Computed values

At the DFT (PBE) level, the (110) surface of ScYN2 (P4/mmm) (14.1 Å film) shows a work function Φ of 3.16 eV. According to DFT (PBEsol), the (010) HfTiGe2 surface (Amm2, no. 38) (3.8 Å thick layer) has a work function Φ of 4.13 eV. According to WC, the (010) Hf2NiCu surface (Amm2, no. 38) (9.7 Å thick layer) has a work function Φ of 3.77 eV. At the DFT (PBEsol) level, the (100) HfZrAs4 surface (Pmn2_1, no. 31) (5.5 Å thick layer) shows a work function Φ of 4.60 eV. According to r2SCAN meta-GGA, the (010) NbTiO4 surface (Cmmm, no. 65) (13.6 Å thick layer) has a work function Φ of 4.28 eV. At the BLYP level, a slab cut parallel to the (001) plane of CoCu2 (roughly 11 Å in thickness, outermost Cu sites occupied by Ru) shows a work function Φ of 4.90 eV. At the DFT-LDA level, the (10-11) As3P surface (R-3m, no. 166) (5.4 Å thick layer) shows a work function Φ of 4.34 eV. At the DFT (PBEsol) level, the (110) MnAu2Al surface (Fm-3m, no. 225) (4.4 Å thick layer) shows a work function Φ of 4.61 eV.